DFT results

With HSE06 on r2SCAN geometries, we obtain for a Zn atom (bonded to 5 O; 3.31 Å from the defect) at interstitial H (charge -1; as a hydroxyl; nearest metals Zn at 2.4 Å, Zn at 2.5 Å, Ga at 2.8 Å, Ga at 2.9 Å and Zn at 2.9 Å) in In-Ga-Zn oxide (amorphous, 1:3:6 metal atomic ratio) (remark: such values missed their lab check; a learned potential made the glass; it may ionize in a larger cell; metals trap two of the electrons, and in HSE06 such forms are almost never as stable as charge +1) a nuclear quadrupole coupling constant C_Q of ⁶⁷Zn of -16.9 MHz. Calculations on a Zn atom (bonded to 6 O; 2.37 Å from the defect) at interstitial H (charge +1; as a hydroxyl; nearest metals Zn at 2.4 Å, Zn at 2.5 Å, Ga at 2.6 Å, In at 2.8 Å and Zn at 2.8 Å) in a-InGaZnO₄ obtained at a quenching rate of 270 K ps⁻¹ with LAK on r2SCAN geometries (remark: such values missed their lab check; a learned potential made the glass; includes a lasting rearrangement of the glass) yield a nuclear quadrupole coupling constant C_Q of ⁶⁷Zn of -15.9 MHz. Calculations on a Zn atom (bonded to 4 O at 1.97 to 2.08 Å) in In-Ga-Zn oxide (amorphous, 1:1:2 metal atomic ratio) (quenched, defect-free, sample ID 4) with HSE06 on r2SCAN geometries (remark: such values missed their lab check; a learned potential made the glass) yield a nuclear quadrupole coupling constant C_Q of ⁶⁷Zn of -18.9 MHz. Calculations on a Zn atom (bonded to 4 O at 1.84 to 2.02 Å) in In-Ga-Zn oxide (amorphous, 1:1:4 metal atomic ratio) (quenched, defect-free, sample ID 3) with r2SCAN with semicore states (remark: such values missed their lab check; a learned potential made the glass) yield a nuclear quadrupole coupling constant C_Q of ⁶⁷Zn of 25.7 MHz. Calculations on a Zn atom (bonded to 5 O; 3.93 Å from the defect) at an O vacancy (charge 0; the missing O was bonded to 2 In and 2 Zn; nearest metals In at 1.6 Å, Zn at 1.8 Å, Zn at 2.1 Å, In at 2.3 Å and Ga at 3.7 Å) in amorphous In-Ga-Zn oxide (In:Ga:Zn = 5:1:6) with DFT-r2SCAN (remark: such values missed their lab check; a learned potential made the glass) yield a nuclear quadrupole coupling constant C_Q of ⁶⁷Zn of -24.6 MHz and an EFG tensor asymmetry of 0.63. Calculations on a Zn atom (bonded to 4 O at 1.91 to 2.10 Å) in In-Ga-Zn oxide (amorphous, 1:2:1 metal atomic ratio) (quenched, defect-free, sample ID 2) with r2SCAN with semicore states (remark: such values missed their lab check; a learned potential made the glass) yield a nuclear quadrupole coupling constant C_Q of ⁶⁷Zn of 21.1 MHz. Calculations on a Zn atom (bonded to 4 O; 3.98 Å from the defect) at an O vacancy holding two H (charge +2; as one H on metal and a hydroxyl; the missing O was bonded to 3 In and 1 Ga; nearest metals Ga at 1.8 Å, In at 2.3 Å, In at 2.5 Å, In at 2.5 Å and Ga at 3.6 Å) in In-Ga-Zn oxide (amorphous, 2:1:2 metal atomic ratio) with DFT-r2SCAN (remark: such values missed their lab check; a learned potential made the glass) yield a nuclear quadrupole coupling constant C_Q of ⁶⁷Zn of 22.6 MHz and an EFG tensor asymmetry of 0.71. With DFT-r2SCAN, we obtain for a Zn atom (bonded to 3 O and 1 H; to 4 O without the defect; 1.76 Å from the defect) at an O vacancy holding one H (charge +1; as H on metal; the missing O was bonded to 1 In and 3 Zn; nearest metals Zn at 1.6 Å, Zn at 2.3 Å, In at 2.3 Å, Zn at 2.9 Å and Zn at 3.6 Å) in amorphous oxide of In and Zn in the atomic ratio 1:2 (remark: such values missed their lab check; a learned potential made the glass; includes a lasting rearrangement of the glass) a nuclear quadrupole coupling constant C_Q of ⁶⁷Zn of 13.3 MHz and an EFG tensor asymmetry of 0.80. With HSE06 on r2SCAN geometries, we obtain for a Zn atom (neighbours O at 1.85, 1.94 and 2.09 Å; H at 1.83 Å; nearest metal Zn at 2.69 Å; 1.83 Å from the defect) at an O vacancy holding two H (charge +2; as one H on metal and a hydroxyl; the missing O was bonded to 1 Ga and 3 Zn; nearest metals Ga at 1.9 Å, Zn at 1.9 Å, Zn at 2.1 Å, Zn at 2.8 Å and Zn at 3.3 Å) in amorphous oxide of Ga and Zn in the atomic ratio 1:2 (remark: such values missed their lab check; a learned potential made the glass) a nuclear quadrupole coupling constant C_Q of ⁶⁷Zn of -37.2 MHz and an EFG tensor asymmetry of 0.36. With HSE06 on r2SCAN geometries, we obtain for a Zn atom (bonded to 4 O; 3.43 Å from the defect) at an O vacancy holding two H (charge 0; as two H on metals; the missing O was bonded to 3 In and 1 Zn; nearest metals In at 2.1 Å, Zn at 2.1 Å, In at 2.2 Å, In at 2.6 Å and Zn at 2.9 Å) in amorphous oxide of In and Zn in the atomic ratio 1:3 (remark: such values missed their lab check; a learned potential made the glass) a nuclear quadrupole coupling constant C_Q of ⁶⁷Zn of 7.9 MHz. Calculations on a Zn atom (bonded to 5 O; to 6 O without the defect; 2.67 Å from the defect) at interstitial H (charge -1; as a hydroxyl; nearest metals Zn at 2.3 Å, Zn at 2.4 Å, Ga at 2.7 Å, Zn at 2.7 Å and Ga at 2.7 Å) in In-Ga-Zn oxide (amorphous, 2:2:1 metal atomic ratio) with DFT-r2SCAN (remark: such values missed their lab check; a learned potential made the glass; the structure isn't a minimum in HSE06; metals trap two of the electrons, and in HSE06 such forms are almost never as stable as charge +1) yield a nuclear quadrupole coupling constant C_Q of ⁶⁷Zn of -28.2 MHz and an EFG tensor asymmetry of 0.79. With DFT-r2SCAN, we obtain for a Zn atom (bonded to 4 O; 2.38 Å from the defect) at interstitial H (charge -1; as H on metal; nearest metals In at 1.8 Å, In at 2.2 Å, Zn at 2.4 Å, In at 2.5 Å and In at 3.1 Å) in In-Ga-Zn oxide (amorphous, 4:2:3 metal atomic ratio) (remark: such values missed their lab check; a learned potential made the glass; usually not the lowest form at this charge; the sign means little, as η is near 1) a nuclear quadrupole coupling constant C_Q of ⁶⁷Zn of 20.3 MHz and an EFG tensor asymmetry of 0.99. Calculations on a Zn atom (bonded to 4 O at 1.92 to 2.29 Å) in In-Ga-Zn oxide (amorphous, 3:1:2 metal atomic ratio) (quenched, defect-free, sample ID 4) with DFT-r2SCAN (remark: such values missed their lab check; a learned potential made the glass) yield a nuclear quadrupole coupling constant C_Q of ⁶⁷Zn of 34.6 MHz and an EFG tensor asymmetry of 0.80. Calculations on a Zn atom (bonded to 4 O at 1.91 to 2.08 Å) in In-Ga-Zn oxide (amorphous, 2:1:1 metal atomic ratio) (quenched, defect-free, sample ID 1) with LAK on r2SCAN geometries (remark: such values missed their lab check; a learned potential made the glass; the sign means little, as η is near 1) yield a nuclear quadrupole coupling constant C_Q of ⁶⁷Zn of -21.8 MHz. With DFT-r2SCAN, we obtain for a Zn atom (bonded to 4 O; 3.72 Å from the defect) at an O vacancy holding one H (charge +1; as H on metal; the missing O was bonded to 4 Zn; nearest metals Zn at 1.9 Å, Zn at 2.0 Å, Zn at 2.0 Å, Zn at 2.8 Å and Zn at 3.1 Å) in amorphous oxide of In and Zn in the atomic ratio 1:5 (remark: such values missed their lab check; a learned potential made the glass) a nuclear quadrupole coupling constant C_Q of ⁶⁷Zn of 34.2 MHz and an EFG tensor asymmetry of 0.10.